1. TlInCl2 (Fm-3m), ion: Cl, by: vacancy, directions: 3: a search for hops corrected in HSE06 (with a learned potential, which alone relaxed some or all structures) (remark: here with no correction for the supercell's size) HSE06 hybrid-functional 3D percolation barrier for chlorine vacancy hopping 0.03 eV